Calculated properties

MACE-MPA-0 (machine-learned potential) gives MoFeNi2 (Pmmm) a Debye temperature (elastic) of 443.5 K.